Computed values

Task: estimate the r²SCAN result for beta-ThNi2P2 (under biaxial strain of +1.5% in the (100) plane).
Answer: average volume per atom 15.3 Å3/atom

Q: What does PBE+U give for monoclinic Ca3TbMn4O12 (Pm)?
A: The average volume per atom is 11.0 Å3/atom.